First-principles data

Calculations on Al5C3N (P63/mmc) with r²SCAN yield a highest mode slope of 5.5 cm-1/GPa, a highest mode Gruneisen parameter of 1.16, a least Gruneisen parameter of modes from 50 cm-1 of 0.1 and a bulk modulus of 180 GPa.
With r²SCAN, we obtain for CaRh2P2 (I4/mmm) a highest mode slope of 10.4 cm-1/GPa, a highest mode Gruneisen parameter of 3.79, a least Gruneisen parameter of modes from 50 cm-1 of 1.76 and a bulk modulus of 146 GPa.
With r²SCAN, we obtain for Mn (manganese metal) (I-43m) a highest mode slope of 4.3 cm-1/GPa, a highest mode Gruneisen parameter of 0.93, a least Gruneisen parameter of modes from 50 cm-1 of 0.75 and a bulk modulus of 65 GPa. As measured, it has a bulk modulus of 120 GPa (α).
With r²SCAN, we obtain for NiIr2 (Immm) a highest mode slope of 2.1 cm-1/GPa, a highest mode Gruneisen parameter of 3.13, a least Gruneisen parameter of modes from 50 cm-1 of 1.9 and a bulk modulus of 328 GPa.